PBEsol+D3(BJ) run on ordered Cd0.25Mg0.75S (space group Pmm2) (remark: without LO-TO splitting) finished: ω_max(Γ) = 366 cm⁻¹
DFT (PBEsol) run on InAl5PAs5 (space group Pmm2), 8 GPa (remark: without LO-TO splitting) finished: ω_max(Γ) = 467 cm⁻¹
DFT (r2SCAN) run on Nb5Pd (space group Cmmm), -1% biaxial strain in the (010) plane (remark: without LO-TO splitting) finished: ω_max(Γ) = 246 cm⁻¹
rVV10 run on Ti3Se4Te2 (space group P3m1) (remark: without LO-TO splitting) finished: ω_max(Γ) = 293 cm⁻¹
DFT (PBEsol) run on Ag2TiCrS4 (space group P2/m), on the lattice of Na2TiCrS4 (remark: without LO-TO splitting) finished: ω_max(Γ) = 331 cm⁻¹
DFT (r2SCAN) run on AgTi4 (space group I4/mmm), +4.5% shear strain between [100] and [001] (remark: without LO-TO splitting) finished: ω_max(Γ) = 254 cm⁻¹
r2SCAN+rVV10 run on ordered GeSe0.5Te0.5 (space group R3m), +3% uniaxial deformation along [1-100] (remark: without LO-TO splitting) finished: ω_max(Γ) = 213 cm⁻¹
DFT (LDA) run on In4N2PSb (space group P3m1), biaxially strained by -3% in the (0001) plane (remark: without LO-TO splitting) finished: ω_max(Γ) = 505 cm⁻¹
PET-OMat-S (machine-learned potential) run on ferroelectric lithium tantalate (space group R3c), +3% uniaxial deformation along [0001] (remark: without LO-TO splitting) finished: ω_max(Γ) = 874 cm⁻¹
DFT (PBEsol) run on Ni2Ga2Sn (space group P-3m1), -4.5% biaxial strain in the (0001) plane (remark: without LO-TO splitting) finished: ω_max(Γ) = 261 cm⁻¹
EAM (force field) run on Ti2Ag (space group I4/mmm), -1.5% uniaxial strain along [001], other dimensions held (remark: without LO-TO splitting) finished: ω_max(Γ) = 251 cm⁻¹
hybrid DFT (HSE06) run on GaAuBi2 (space group R3m) (remark: without LO-TO splitting) finished: ω_max(Γ) = 184 cm⁻¹
PET-OMAD-S (machine-learned potential) run on delafossite PtCoO2 (remark: without LO-TO splitting) finished: ω_max(Γ) = 709 cm⁻¹ [observed: highest zone-centre phonon 728 cm⁻¹ (delafossite, A1g, highest of Raman-active modes only, Raman scattering)]
DFT (LDA) run on Sn2SiC (space group P3m1), -1% uniaxial deformation along [0001] (remark: without LO-TO splitting) finished: ω_max(Γ) = 558 cm⁻¹
PET-MAD-S 1.6 (machine-learned potential) run on Ga5N2As3 (space group R3m), lattice fixed to that of Ga5N2P3 (remark: without LO-TO splitting) finished: ω_max(Γ) = 681 cm⁻¹
DFT (PBEsol) run on GaBP2 (space group P3m1), -1.5% biaxial strain in the (0001) plane (remark: without LO-TO splitting) finished: ω_max(Γ) = 729 cm⁻¹
DFT (r2SCAN) run on EuP2O4I (space group P4/mmm) (remark: without LO-TO splitting) finished: ω_max(Γ) = 507 cm⁻¹
DFT (r2SCAN) run on Ba2Au3Ga (space group Pmm2) (remark: without LO-TO splitting) finished: ω_max(Γ) = 174 cm⁻¹
Stillinger-Weber (force field) run on Hg6S5Se (space group R3m) (remark: without LO-TO splitting) finished: ω_max(Γ) = 347 cm⁻¹
PET-MAD-S 1.6 (machine-learned potential) run on HfVTi2N4 (space group Pmmm) (remark: without LO-TO splitting) finished: ω_max(Γ) = 587 cm⁻¹
DFT (PBEsol) run on ordered In0.4Ga0.4Al0.2Sb (space group Imm2) (remark: without LO-TO splitting) finished: ω_max(Γ) = 300 cm⁻¹
DFT (r2SCAN) run on Ta6NiPt3 (space group Amm2), (100) plane strained biaxially by +1.5%, remaining dimensions unchanged (remark: without LO-TO splitting) finished: ω_max(Γ) = 174 cm⁻¹
DFT (PBEsol) run on Sc2RuIn (space group P4/mmm), 6 GPa (remark: without LO-TO splitting) finished: ω_max(Γ) = 313 cm⁻¹
MACE-MPA-0 (machine-learned potential) run on Cu2CdSnSTe3 (space group Cm) (remark: without LO-TO splitting) finished: ω_max(Γ) = 265 cm⁻¹
PET-OMat-S (machine-learned potential) run on CuCo5 (space group P-62m) (remark: without LO-TO splitting) finished: ω_max(Γ) = 275 cm⁻¹
PET-MAD-S 1.6 (machine-learned potential) run on ordered Hf0.5Zr0.5NbSi (space group I4mm) (remark: without LO-TO splitting) finished: ω_max(Γ) = 344 cm⁻¹
PET-OMat-S (machine-learned potential) run on NiCu4 (space group I4/m) (remark: without LO-TO splitting) finished: ω_max(Γ) = 238 cm⁻¹
DFT (PBEsol) run on ordered Ba0.5Sr1.5Zn (space group P4mm), +1% uniaxial deformation along [001] (remark: without LO-TO splitting) finished: ω_max(Γ) = 114 cm⁻¹
PET-OMat-S (machine-learned potential) run on TiCoSi (space group P6_3mc) (remark: without LO-TO splitting) finished: ω_max(Γ) = 378 cm⁻¹
CHGNet 0.3.0 (machine-learned potential) run on ordered In0.2Al0.8As0.2Sb0.8 (space group R3m), +0.75% uniaxial deformation along [11-20] (remark: without LO-TO splitting) finished: ω_max(Γ) = 265 cm⁻¹
hybrid DFT (HSE06) run on In3GaSeS3 (space group Pm) (remark: without LO-TO splitting) finished: ω_max(Γ) = 353 cm⁻¹
DFT (PBEsol) run on barium zincate (space group R-3m), 3 GPa (remark: without LO-TO splitting) finished: ω_max(Γ) = 769 cm⁻¹